DFT results

Formula, Symmetry, System, Theory, Result
B2 In1 N3, Cmc21, biaxially strained by -0.75% in the (100) plane, PET-OMAD-S (machine-learned potential), "total energy per atom referenced to zero strain 2.090 meV atom⁻¹; average in-plane normal stress (+ tensile, − compressive) -5.439 GPa"
Ge4 S1 Se1 Te2, Pm, biaxially strained by -2.4% in the (001) plane, r2SCAN+rVV10, distance from tellurium to the furthest atom in its first coordination sphere 2.753 angstrom